Simulation summary

r2SCAN run on La3Ni2Cu2Ge2Si2 (space group Immm) finished: bare plasma frequency ωpl = 3.27 eV, root-mean-square Fermi velocity = 3.89 ×10⁵ m/s, product of resistivity and mean free path = 19.1 ×10⁻¹⁶ Ω m², smallest intraband plasma frequency = 2.94 eV, largest intraband plasma frequency = 3.82 eV, product of bulk resistivity and mean free path (ρ0λ) along the optimal axis = 14.9 ×10⁻¹⁶ Ω m²
r2SCAN run on SrAu10Ga2 (space group Fmmm) finished: bare plasma frequency ωpl = 4.78 eV, root-mean-square Fermi velocity = 7.96 ×10⁵ m/s, product of resistivity and mean free path = 18.3 ×10⁻¹⁶ Ω m², smallest intraband plasma frequency = 3.99 eV, largest intraband plasma frequency = 5.30 eV, product of bulk resistivity and mean free path (ρ0λ) along the optimal axis = 14.8 ×10⁻¹⁶ Ω m²
r2SCAN run on Ca2FePt4Ge3 (space group P-4m2) finished: bare plasma frequency ωpl = 3.50 eV, root-mean-square Fermi velocity = 3.84 ×10⁵ m/s, product of resistivity and mean free path = 18.1 ×10⁻¹⁶ Ω m², smallest intraband plasma frequency = 2.63 eV, largest intraband plasma frequency = 3.86 eV, product of bulk resistivity and mean free path (ρ0λ) along the optimal axis = 14.5 ×10⁻¹⁶ Ω m²
r2SCAN run on Ce6Pa4O19 (space group Cm) finished: bare plasma frequency ωpl = 0.33 eV, root-mean-square Fermi velocity = 0.38 ×10⁵ m/s, product of resistivity and mean free path = 247 ×10⁻¹⁶ Ω m², smallest intraband plasma frequency = 0.12 eV, largest intraband plasma frequency = 0.47 eV, product of bulk resistivity and mean free path (ρ0λ) along the optimal axis = 142 ×10⁻¹⁶ Ω m²
r2SCAN run on Fe5Co3 (space group Cmmm) finished: bare plasma frequency ωpl = 5.87 eV, root-mean-square Fermi velocity = 7.55 ×10⁵ m/s, product of resistivity and mean free path = 14.0 ×10⁻¹⁶ Ω m², smallest intraband plasma frequency = 5.77 eV, largest intraband plasma frequency = 6.04 eV, product of bulk resistivity and mean free path (ρ0λ) along the optimal axis = 13.3 ×10⁻¹⁶ Ω m²
r2SCAN run on EuZn2Ge2 (space group I4/mmm) finished: bare plasma frequency ωpl = 3.55 eV, root-mean-square Fermi velocity = 5.60 ×10⁵ m/s, product of resistivity and mean free path = 24.8 ×10⁻¹⁶ Ω m², smallest intraband plasma frequency = 3.41 eV, largest intraband plasma frequency = 3.61 eV, product of bulk resistivity and mean free path (ρ0λ) along the optimal axis = 23.6 ×10⁻¹⁶ Ω m²
r2SCAN+U+rVV10 run on Cu3BrCl3 (space group P6_3/m) finished: bare plasma frequency ωpl = 1.61 eV, root-mean-square Fermi velocity = 1.85 ×10⁵ m/s, product of resistivity and mean free path = 36.8 ×10⁻¹⁶ Ω m², smallest intraband plasma frequency = 1.16 eV, largest intraband plasma frequency = 2.25 eV, product of bulk resistivity and mean free path (ρ0λ) along the optimal axis = 19.0 ×10⁻¹⁶ Ω m²
r2SCAN run on Mg5InGa6 (space group Immm) finished: bare plasma frequency ωpl = 8.38 eV, root-mean-square Fermi velocity = 12.2 ×10⁵ m/s, product of resistivity and mean free path = 8.95 ×10⁻¹⁶ Ω m², smallest intraband plasma frequency = 7.60 eV, largest intraband plasma frequency = 8.77 eV, product of bulk resistivity and mean free path (ρ0λ) along the optimal axis = 8.19 ×10⁻¹⁶ Ω m²